DFT results

G0W0 from r²SCAN, before the exciton run on wolframite-type magnesium tungstate in P2/c finished: calculated band gap by G0W0, before the exciton = 5.41 eV
G0W0 from r²SCAN, before the exciton run on Ta2SrBa3O9 in P-3m1 finished: calculated band gap by G0W0, before the exciton = 5.56 eV
G0W0 from r²SCAN, before the exciton run on Zr2Li6O7 in C2/c finished: calculated band gap by G0W0, before the exciton = 6.58 eV
G0W0 from r²SCAN, before the exciton run on YAsO3 in R3m finished: calculated band gap by G0W0, before the exciton = 6.63 eV
G0W0 from r²SCAN, before the exciton run on LuYO4 in Cm finished: calculated band gap by G0W0, before the exciton = 6.41 eV
G0W0 from r²SCAN, before the exciton run on Na3VO4 (sodium orthovanadate) in Pmn2_1 finished: calculated band gap by G0W0, before the exciton = 7.04 eV
G0W0 from r²SCAN, before the exciton run on zinc blende aluminum nitride finished: calculated band gap by G0W0, before the exciton = 5.35 eV
G0W0 from r²SCAN, before the exciton run on Hf12HgCa7O32 in Cm finished: calculated band gap by G0W0, before the exciton = 5.28 eV
G0W0 from r²SCAN, before the exciton run on WBa2O3F4 in Cc finished: calculated band gap by G0W0, before the exciton = 6.30 eV
G0W0 from r²SCAN, before the exciton run on Sr2RhTaO6 in I4/m finished: calculated band gap by G0W0, before the exciton = 3.03 eV
G0W0 from r²SCAN, before the exciton run on calcite-type AlBO3 in R-3c finished: calculated band gap by G0W0, before the exciton = 9.44 eV
G0W0 from r²SCAN, before the exciton run on Y2SiO7C in P-1 finished: calculated band gap by G0W0, before the exciton = 8.14 eV
G0W0 from r²SCAN, before the exciton run on jeppeite (potassium hexatitanate) finished: calculated band gap by G0W0, before the exciton = 4.77 eV
G0W0 from r²SCAN, before the exciton run on CaAl2O4 in P21/m finished: calculated band gap by G0W0, before the exciton = 8.23 eV
G0W0 from r²SCAN, before the exciton run on Rb2C2O4 in Pbam finished: calculated band gap by G0W0, before the exciton = 6.83 eV
G0W0 from r²SCAN, before the exciton run on pyrochlore lanthanum hafnate finished: calculated band gap by G0W0, before the exciton = 6.47 eV